Simulation summary

[LDA] ordered Ti2CS0.5Se0.5(11-20) surface in P-6m2, no. 187, 8.0 Å film (remark: doubtful: it includes the strain energy of another functional's geometry): surface energy per unit area = 2.53 J/m^2
[optB88-vdW] CoIrSc2(110) surface in Fm-3m, no. 225, 11.1 Å film: DOS near EF (about ±0.2 eV) = 0.813 states/eV per atom, spin polarization near the Fermi level = -17.44 %, maximum local spin moment = 0.545 μ_B
[r2SCAN] Al6GaNP6 in Cm, no. 8, Mg dopant on an Al site (Mg(Al)) (site 2 of 6), 1 in 18 (remark: doubtful): ΔE_sub = 1.39 eV
[LDA] AlB2-type Ga2Ba, neutral H interstitial (H(i)), 24-atom cell, Ba-rich: E_form = -0.53 eV
[HSE06] ordered Cs0.25Rb0.75Au(10-10) surface in R-3m, no. 166, 8.3 Å film: ionisation energy = 3.86 eV
[AM05] Nb5S4(101) surface in I4/m, no. 87, 9.3 Å film (remark: doubtful: it includes the strain energy of another functional's geometry): surface energy per unit area = 1.69 J/m^2
[r2SCAN] Ca2NbN3 in C2/c, (001) surface, 7.9 Å film: surface energy per unit area = 1.46 J/m^2
[PBEsol] ZnMgSiO4 in C2/m, no. 12, neutral Si vacancy defect (Vac(Si)), 28-atom cell: total spin moment per cell = 4 μ_B, maximum local spin moment = 0.695 μ_B
[HSE06] Ca5In2 in C2/c: DOS near EF (about ±0.4 eV) = 0.456 states/eV per atom
[PBEsol+DMFT] AlFe2CrC in P4/mmm, no. 123, Os dopant on a Fe site (Os(Fe)), 1 in 12: largest paramagnetic-state d-shell local moment at long times = 1.341 μ_B, instantaneous d-shell moment (maximum over sites) = 2.335 μ_B
[LDA] AlZn3Y4(10-10) surface in R-3m, no. 166, 7.2 Å film: work function φ = 2.86 eV
[SevenNet-l3i5 (machine-learned potential)] MgZrPtPd in F-43m, neutral Pt-on-Zr antisite, 32-atom cell, from the pure elements: E_form = 0.70 eV
[HSE06] SOD-zinc oxide, S dopant on an O site (S(O)), 1 in 12: calculated largest gap near EF = 2.431 eV, calculated occupied-unoccupied gap = 2.431 eV [measured: undoped ZnO (hexagonal): band gap 3.2 eV (300 K, direct)]
[r2SCAN] ZnCo2Zr in P4/mmm, no. 123, Hg dopant on a Zn site (Hg(Zn)), 1 in 8: DOS near EF (about ±0.4 eV) = 0.308 states/eV per atom
[HSE12s+SOC] Sc5GeTe4(110) surface in I4/m, no. 87, 12.9 Å film (remark: doubtful: it includes the strain energy of another functional's geometry): surface energy per unit area = 0.51 J/m^2
[PBEsol] YLaSi2O7 in C2, no. 5: electron band mass = 0.55 m0
[LDA] Sc3SiSe2 in Immm, (100) surface, 7.6 Å film: work function φ = 3.92 eV
[r2SCAN] TiGeN2O in Cc, no. 9, Al dopant on a Ge site (Al(Ge)), 1 in 6: calculated largest gap near EF = 2.850 eV, calculated occupied-unoccupied gap = 0.000 eV
[r2SCAN] GaIn2Mg5(100) surface in I4/mmm, no. 139, 8.9 Å film: surface energy per unit area = 0.64 J/m^2
[HSE06+D3] VTeI in P21/m, sheet, 1 layer: magnetic moment per atom = 0.67 μ_B/atom
[r2SCAN] SnPdBa in P2_13, no. 198: lattice parameter a = 7.157 Å
[r2SCAN] KNaOsCl6 in P312, Ag substituting for Na, 1 in 6: total spin moment per cell = 12 μ_B, maximum local spin moment = 1.340 μ_B
[PBEsol] Ga4Mn in Im-3m, no. 229, Pt dopant on a Ga site (Pt(Ga)), 1 in 32: DOS near EF (about ±0.4 eV) = 0.350 states/eV per atom, total spin moment per cell = 0.000 μ_B, maximum local spin moment = 0.787 μ_B
[r2SCAN] Al3Pt2 in P-3m1, no. 164, Zn dopant on a Pt site (Zn(Pt)), 1 in 18: ΔE_sub = 2.54 eV
[PBEsol] CuI3 in P-1, no. 2, neutral I vacancy defect (Vac(I)) (site 3 of 3), 32-atom cell: DOS near EF (about ±0.4 eV) = 0.600 states/eV per atom
[HSEsol] ZnAgTi4, slab model of the (110) surface, about 8 Å thick, with Li for the outermost Ag: magnetic moment per atom = 0.50 μ_B/atom
[HSE06] Zr3W2 in Fmmm: DOS near EF (about ±0.4 eV) = 1.074 states/eV per atom
[HISS] WRhNi6 in I4/mmm: magnetic moment per atom = 0.61 μ_B/atom
[HSEsol] MgGeF4 in P1, no. 1, 2D sheet, 2 layers: calculated Eg (direct) = 5.789 eV, hole effective mass (harmonic mean over directions) = 2.011 m0
[PBEsol+SOC] Ni8Sb(001) surface in I4/mmm, no. 139, 3.6 Å film: magnetic moment per atom = 0.44 μ_B/atom
[LDA] Cr4TaTi in F-43m, no. 216, neutral Cr vacancy defect (Vac(Cr)), 24-atom cell: DOS near EF (about ±0.4 eV) = 0.907 states/eV per atom
[r2SCAN] Ru4Nb4C3N in I4mm, no. 107: K0 = 294 GPa